formula & system & theory & remark & result \\
\hline
surface reaction SiH2N(CH3)2* → SiHN(CH3)2* + H* on the Si-terminated PtSi(011) surface (axes b < a < c) & - & optB88-vdW//rev-vdW-DF2 & not checked against measurements & reaction energy with each species adsorbed separately -0.25 eV \\
a-InZnO (In:Zn = 1:3) & Zn atom (bonded to 4 O at 1.94 to 2.07 Å), pristine structure from quench run 4 & r2SCAN meta-GGA & such values missed their lab check; a learned potential made the glass; the sign means little, as η is near 1 & electric quadrupole interaction constant C_Q(⁶⁷Zn) -12.5 MHz; ηQ 0.90 \\
the gas-phase dissociation InCl(NH2)2⁻ → In(NH2)2 + Cl⁻ & - & ωB97M-V//ωB97X-D3(BJ) & not checked against measurements & D(0 K) 1.60 eV \\
CoF2 adsorbed on CoSi(100) exposing both Co and Si atoms & - & optB88-vdW//rev-vdW-DF2 & the same calculation in rev-vdW-DF2 missed its lab check on binding energies; some starts fell apart, so it may be short-lived & harmonic-oscillator adsorption free energy at 10 Pa, 200 °C -1.74 eV; harmonic-oscillator adsorption free energy at 10 Pa, 300 °C -1.48 eV; harmonic-oscillator adsorption free energy at 10 Pa, 400 °C -1.21 eV \\